First-principles data

r2SCAN+U gives BaSrYWO₆ (P2) an average Bader volume per Ba atom of 22.3 Å³, an average Bader volume per Sr atom of 17.2 Å³, an average Bader volume per Y atom of 11.9 Å³, an average Bader volume per W atom of 9.5 Å³ and an average Bader volume per O atom of 14.0 Å³.